DFT results

With HSE06, we obtain for N on Ge's site next to interstitial F in diamond-cubic Ge in Fd-3m (at the measured lattice, charge 0, C1 but nearly Cs symmetry, local vibrational mode: the 2nd highest of 4) (remark: the structure may be metastable in r2SCAN) a harmonic frequency calculated in the 64-atom host supercell with one k-point of 599 1/cm. With r2SCAN+rVV10, we obtain for a surface Hf atom (bonded to 6 O, and to O of the adsorbate; 0.9 Å below the adsorbate-free surface's top heavy atom; one of 3 alike) beside reacted dicobalt hexacarbonyl tert-butylacetylene (rearranged) on HfO2(-111) (monoclinic, clean surface) (0.76 nm⁻² coverage) (remark: other products may be lower) a smallest bond length d(Hf–O) of 2.00 Å, a largest bond length d(Hf–O) of 2.28 Å and a Hf–O bond length to the adsorbate of 2.55 Å. Calculations on SiH3SiH2 adsorbed on Si-terminated Mo3Si(110) precovered with 4.4 Cl per nm² (A = 1.35 nm²) with rev-vdW-DF2 (remark: the layer rearranges into a higher form than its reference, and a lower one may exist; an adsorbate has partly split; an adsorbed state may be short-lived) yield a net adsorbate charge (Bader partitioning of the electron density) of -0.32 e, an adsorption-induced work function change of 0.06 eV and a highest harmonic vibrational frequency of the adsorbate of 2160 1/cm. With harmonic transition-state theory on r2SCAN+rVV10//rev-vdW-DF2, we obtain for the reaction CNH2* → NH2* + C* on Si/Ti-terminated Ti5Si3(0001) (remark: the same calculation in rev-vdW-DF2 missed its lab check on barriers; run without spin, with rev-vdW-DF2's change with spin added; the program warned about an electronic state; an adsorbed atom has sunk below the surface; a lower path, on which other bonds change too, may exist) a log10 of the reverse reaction rate per site in s⁻¹ at unit coverages and 300 °C of -27.2. Calculations on H_i near the a-SiO2/1L-MoS2 interface (depth of 5.1 Å in amorphous SiO2 from interface 2, 1 O neighbor(s) in charge state +1, 1 Si neighbor(s) in charge state -1) with HSE06+D3(BJ) (remark: one site in one model; its depth differs with its charge) yield a net spin moment of the cell at charge -1 of 0.00 Bohr magnetons, a H–Si bond length, the shortest bond of the H atom, in charge state -1 of 1.478 Å and a q_IAO(H), charge state -1 of -0.22 e. With PBE0-D3(BJ) on r2SCAN+rVV10 geometries, we obtain for the reaction As-As + HCl → As-Cl + H-As of one molecule with one As-As bond in amorphous As2Se3 network (d(As–As) = 2.5 Å for a single typical bond, attacked As: 2 Se, 1 As, leaving As: 2 Se, 1 As, at 89/101° to the bond) (remark: a learned potential made the glass; the highest of 2 saddles) a theoretical Γ-point band gap of the cell at the transition state of 2.33 eV. With rev-vdW-DF2, we obtain for an ordered monolayer of the amine C6H7N (R-NH2 → RNH2*, R = phenyl) on adsorbate-free rutile-type TiO2(110) (5.23 molecules per square nanometre, with 2 in the computational cell) (remark: sensitive to the slab's thickness; not every molecule is bonded to the surface) a ⟨N_bonds⟩ (molecule–surface) of 0.5 per molecule and an adsorbate–substrate bond distance r(N–Ti) of 2.32 Å. With PBEsol, we obtain for randomly distributed Pt_Rh substitutional defects in cubic rhodium (Rh) in No. 225 (N_defects/N_sites = 5.8/100) a density of 13.3 g cm⁻³ and a volumetric strain with respect to the ideal crystal with an equal number of sites (error bar of at least 0.5 percentage points) of 0.6 %. Calculations on the reaction Ir(CH2CHCHCH2)(Cp)* → Ir(cyclo[CCHCHCHCH])(CH2CHCHCH2)* + H* on Ir(100) with RPBE//rev-vdW-DF2 (remark: this method puts whole depositions too far uphill; an adsorbate's ring lies on the surface, and has nearly left its metal) yield a ΔE_rxn (species adsorbed separately) of -3.32 eV. Calculations on the reaction Ru(tmm)(CO)3* → Ru(CH2C(CH)CH2)(CO)3* + H* on Al-terminated RuAl(100) precovered with 22.3 Ru per nm² (1.61 nm² cell, tmm: trimethylenemethane) with rev-vdW-DF2 (remark: this method missed its lab check on clean surfaces' barriers; an adsorbed state may be short-lived; it may split as it lands; the program warned about an electronic state; the search may have missed a lower arrangement of the layer) yield an ETS − EIS, with the adsorbed reactant as initial state of 0.41 eV. Calculations on V_O–H complex near the a-Al2O3/a-SiO2 interface (5.2 angstroms inside the Al2O3 (amorphous) from interface 1) with HSE06 (remark: one site in one model) yield a net spin moment of the cell at charge -1 of 0.00 Bohr magnetons, a H–Al bond length, the shortest bond of the H atom, in charge state -1 of 1.773 Å and a q_IAO(H), charge state -1 of -0.27 e. Calculations on chlorine substituting for oxygen in amorphous indium gallium oxide with In:Ga = 3:1 (mean value over the sites) with HISS (remark: a learned potential made the glass; not checked against measurements; the sites that gave a value needn't be typical; some of the neutral vacancies are shallow in r2SCAN, and may ionise in a larger cell) yield a Fermi level, counted upwards from the conduction band minimum, at which the ion takes two electrons and parts into a neutral O vacancy and a distant ion (charge +1) of 0.65 eV. Calculations on O on N's site next to Si on B's site in BN in F-43m (charge 0) with r2SCAN yield an average net Bader charge of 3 boron atoms at a distance of 3.0 Å from the defect centre of 2.20 e, an average net Bader charge of 2 nitrogen atoms at a distance of 3.0 Å from the defect centre of -2.21 e and an average net Bader charge of 2 boron atoms at a distance of 4.2 Å from the defect centre of 2.20 e. Calculations on substitutional arsenic on the selenium site (As_Se) in cubic MgZn7Se8 in No. 216 (site 16e of an ordered alloy, 4 Zn neighbours, ⟨d⟩ = 2.47 Å) with r2SCAN yield a QTAIM charge of the As atom with the defect in the +1 charge state of -0.42 e, a QTAIM charge of the As atom with the defect in the 0 charge state of -0.67 e and a QTAIM charge of the As atom with the defect in the -1 charge state of -0.83 e. With DD-r2SCAN + one-dimensional multiphonon theory with HSE06 coupling, we obtain for a pair made of the oxygen self-interstitial and the oxygen self-interstitial (O_i–O_i) in monoclinic IGZO (InGaZnO4) in No. 10 (cation-ordered structure, total magnetic moment 1 μB for q = +1 and 0 μB for q = 0) (remark: one charge is never the lowest (negative U); the pair isn't bound at some charges; one vibration describes it poorly; the carrier changes its orbital on the way; other routes probably dominate; such values missed their lab check badly, and real capture can be far faster) a direct multiphonon electron capture cross-section at room temperature, charge state +1 of 7.8e-19 cm². With r2SCAN, we obtain for a Zn atom (bonded to 4 O; to 5 O without the defect; 2.46 Å from the defect) at an O vacancy holding two H (charge 0; as two H on metals; the missing O was bonded to 3 In and 1 Zn; nearest metals In at 2.0 Å, In at 2.1 Å, In at 2.4 Å, Zn at 2.7 Å and In at 3.3 Å) in amorphous In-Zn oxide (In:Zn = 2:1) (remark: not checked against measurements; a learned potential made the glass; with the core hole its sign may differ) a Zn 1s binding energy shift in the initial-state approximation, relative to the Zn mean in the pristine film of -0.14 eV and an initial-state Zn 1s core-level shift (CLS) from the same atom's binding energy in the pristine structure of 0.12 eV.